Calculations on Ir4As4Se3S (R3) with optB88-vdW yield an effective mass of electrons of 0.72 m₀. Calculations on TiHfPtSe6 (P312) with r²SCAN+rVV10 yield an effective mass of electrons of 1.10 m₀.